Simulation summary

Ba2Rh5B4 (Fmmm) | r2SCAN meta-GGA | average Ba Bader charge 1.24 e | average Rh Bader charge -0.38 e | average B Bader charge -0.15 e
Ir2LaSrGe4 (Amm2, #38) | r2SCAN meta-GGA | Vzz at the Sr nucleus 2.08 ×10²¹ V/m² | quadrupole asymmetry parameter for strontium 0.02 | magnitude of e²qQ/h at the Sr site 15.3 MHz | highest-frequency Sr NQR line 2.56 MHz | Vzz at the La nucleus 3.31 ×10²¹ V/m² | quadrupole asymmetry parameter for lanthanum 0.13
TcCdO4Br (C2/m, #12) | r2SCAN meta-GGA | electron effective mass along b 2.5 mₑ | conduction-band effective mass at 9° from [101] 5.7 mₑ | conduction-band effective mass at 5° from [10−1] 11 mₑ
Mn5MoV4 (P4/mmm, #123) | r2SCAN meta-GGA | average volume per atom 13.4 Å^3/atom
NbRhO4 (I41md, #109) | r2SCAN meta-GGA | compression modulus 240 GPa
Nb3RuS6 (P6322, #182) | r2SCAN meta-GGA | log-log slope of magnetic moment versus volume 4.02 | inverse volume compressibility 112 GPa
C12H14AgN3O3S (Pc, #7) | r2SCAN+rVV10 shifted to the HSE06 gap | threshold energy for direct absorption of 1 per micrometer 2.79 eV | computed offset of the absorption onset above the band gap 0.00 eV | threshold energy for direct absorption of 10 per micrometer 4.63 eV | direct absorption coefficient at 589 nm 0.00 per μm | ideal solar cell efficiency for a 0.5 μm thick absorber with direct absorption only 6.1 %
monazite-type YPO4 | r2SCAN meta-GGA | per-atom electron population of the occupied Y(4d) states 1.1 | centroid of the occupied Y 4d PDOS (E_VBM = 0) -3.36 eV | per-atom electron population of the occupied P(3p) states 1.0 | centroid of the occupied P 3p PDOS (E_VBM = 0) -5.03 eV | per-atom electron population of the occupied O(2p) states 5.0 | centroid of the occupied O 2p PDOS (E_VBM = 0) -2.69 eV
CuAu-ordered CuInTe2 (P-4m2) | r2SCAN+rVV10 | compression modulus 52 GPa; vs experiment: CuInTe2 (chalcopyrite, I-42d): bulk modulus 45.4 GPa
Au2Cu2Pd (Cmc21, #36) | r2SCAN meta-GGA | bare Drude plasma energy 6.21 eV | lowest principal unscreened plasma frequency 5.94 eV | plasmonic figure of merit −ε′/ε″ at 633 nm 0.54 | solar absorptance αs (opaque) 32 % | visible light transmittance of a 10 nm film 29 % | width of the photon-energy range with hyperbolic dispersion 0.00 eV
RbTlSe2H2 (I4/m, #87) | r2SCAN+rVV10 | centroid of the occupied H 1s PDOS (E_VBM = 0) -4.49 eV | per-atom electron population of the occupied Se(4p) states 4.7 | centroid of the occupied Se 4p PDOS (E_VBM = 0) -1.74 eV
FeCoRh4Ga2 (P4/mmm) | r2SCAN meta-GGA | per-atom electron population of the occupied Fe(3d) states 6.4 | Fe 3d-band center vs. EF (occupied states) -3.90 eV | per-atom electron population of the occupied Co(3d) states 7.6 | Co 3d-band center vs. EF (occupied states) -2.09 eV | per-atom electron population of the occupied Rh(4d) states 8.4 | Rh 4d-band center vs. EF (occupied states) -2.80 eV
LaPS (Pnma, #62) | r2SCAN meta-GGA | nearest-neighbour spacing d(P–P) 2.38 Å | distance between the nearest lanthanum and sulfur atoms 2.89 Å
Ni4Co4Fe (I4/mmm, #139) | r2SCAN meta-GGA | computed band gap Eg 0.00 eV
Ba4SrIn6 (P-6m2) | r2SCAN meta-GGA | nearest-neighbour spacing d(In–In) 3.01 Å | distance between the nearest strontium and indium atoms 3.38 Å | distance between the nearest barium and indium atoms 3.68 Å
Sr8Zn2Ga (C2/m) | r2SCAN meta-GGA | plasma frequency ωp 1.53 eV | √⟨v_F²⟩ 2.55 ×10⁵ m/s | ρλ 58.6 ×10⁻¹⁶ Ω m² | min. plasma freq. 1.38 eV | Drude plasma energy (maximum over directions) 1.60 eV | product of bulk resistivity and mean free path (ρ0λ) along the optimal axis 54.4 ×10⁻¹⁶ Ω m²
Pt12VY3 (P4/mmm, #123) | r2SCAN meta-GGA | mean V spin moment together with the spin it induces in its surroundings 0.91 Bohr magnetons
Ba2Ag2SbAs (P-6m2) | r2SCAN+rVV10 | compression modulus 49 GPa
SnGa6Zn (P-1, #2) | r2SCAN meta-GGA | reflectivity (450 nm) 85 % | reflectivity (550 nm) 80 % | reflectivity (633 nm) 77 % | reflectivity (650 nm) 77 %
CrV5P6O24 (P1, #1) | r2SCAN+U | C24 0.0 GPa | C25 9.1 GPa | C26 -18.7 GPa | C34 -7.4 GPa | C35 -22.4 GPa | C36 0.4 GPa
Y5In (P4/mmm) | r2SCAN meta-GGA | formation enthalpy -0.19 eV atom⁻¹
RhFeBaAs2 (I-4m2, #119) | r2SCAN meta-GGA | formation enthalpy -0.77 eV atom⁻¹
Ba3SeS2 (Immm, #71) | r2SCAN+rVV10 | electron effective mass along b 0.41 mₑ | effective electron mass in the a direction 0.45 mₑ | effective electron mass in the c direction 0.45 mₑ
Sr2SmCu2GaO7 (Ima2) | r2SCAN+U | net magnetisation without the 4f contribution 0.00 μB per formula unit
Mg3MnO4 (I4/mmm) | r2SCAN+U shifted to the HSE06 gap | index of refraction at 589 nm for light polarized perpendicular to the c-axis 1.84 | refractive index along the c axis at 589 nm 1.81
FePO4F (C2/c, #15) | r2SCAN+U | average volume per atom 12.2 Å^3/atom
Pu2BaSe4 (Cmcm, #63) | HSE06 hybrid DFT | computed band gap Eg 1.41 eV
ZrNi2Si2 (I4/mmm) | r2SCAN meta-GGA | average Zr Bader charge 1.68 e | average Ni Bader charge -0.62 e | average Si Bader charge -0.22 e
Ga2Ru3Fe (P4/mmm, #123) | r2SCAN meta-GGA | distance between the nearest iron and ruthenium atoms 2.57 Å | distance between the nearest ruthenium and gallium atoms 2.58 Å
Sr2LaPt4Sn3 (P-4m2) | r2SCAN meta-GGA | magnitude of e²qQ/h at the La site 95.9 MHz | highest-frequency La NQR line 20.6 MHz
RuLiNa3O5 (P-1, #2) | r2SCAN meta-GGA | largest sphere-integrated spin magnetic moment 0.96 Bohr magnetons
cubic ZrZnF6 | r2SCAN meta-GGA | average volume per atom 16.3 Å^3/atom